First-principles data

Task: estimate the DFT (PBEsol) result for AlAgCu2S4 in I-42m, no. 121.
Answer: volume 19 Å³ per atom

Q: What does LAK give for AlB2N3 in Imm2, no. 44 ((010)-plane biaxial strain: +2%)?
A: The volume is 8 Å³ per atom.

Task: estimate the PET-OMat-S (machine-learned potential) result for cubic double perovskite strontium aluminum tantalate ([001] axis strained uniaxially by +1.2%).
Answer: volume 12 Å³ per atom

Task: estimate the HSE03 result for HgCu2SiSTeSe2 in Cm, no. 8.
Answer: volume 23 Å³ per atom

Q: What does PET-OMat-S (machine-learned potential) give for Na4H2O2BrCl in Pm, no. 6?
A: The volume is 17 Å³ per atom.

Task: estimate the r2SCAN meta-GGA result for FeCuZn6 in P4/mmm (remark: not the ground state).
Answer: volume 13 Å³ per atom

Q: What does PET-OMat-S (machine-learned potential) give for GaInCu2O4 in Pmma, no. 51?
A: The volume is 13 Å³ per atom.

Q: What does rev-vdW-DF2 give for Al3GaP2Sb2 in P-4m2, no. 115?
A: The volume is 25 Å³ per atom.